When Ba2CuWO6 in I4/mmm is calculated with r2SCAN, the largest spin moment within a sphere is 0.68 μB.
We ran r2SCAN on Zr2MnIr3Si4 in P-4m2 and found that its largest spin moment within a sphere is 3.13 μB.